Calculated properties

crystal, symmetry, case, method, remark, mean density of states in a window of roughly ±0.4 eV centred on EF [states/eV per atom]
NbWMo2, F-43m, "Ti substituting for W, 1 in 8", r2SCAN, -, 0.530
orthorhombic Ge2Si2Ti3V, "Pmmm, #47", -, PBEsol, -, 0.661
rhombohedral Ag4Pt3, "R3, #146", "N_i^{×} defect, 28-atom cell", r²SCAN-L, -, 0.496
tetragonal AlTaY, "P4/nmm, #129", "Ta_Al^{×} defect, 24-atom cell", BLYP, -, 0.972
CaRuFeSi2, I-4m2, "neutral Si vacancy, 25-atom cell", r2SCAN, "doubtful: the cells may be in different spin or electronic states, so their differences needn't come from the stated change", 0.571
cubic CaLaMg2, "Fm-3m, #225", -, AM05, -, 0.943
orthorhombic Al2Cu2PtRu3, "Fmmm, #69", -, r2SCAN, -, 0.800
Ag, Fm-3m, "Ge substituting for Ag, 1 in 27", HSEsol, doubtful, 0.239